tetragonal PtAu (space group P4/nmm, #129), (101) slab, 10.6 Å film by WC (remark: doubtful: it includes the strain energy of another functional's geometry) -> surface energy 1.82 J/m²
Ru3Ir2NiAl2 (space group P4/mmm), (110) surface, 7.7 Å film by DFT-PBEsol -> work function Φ 5.09 eV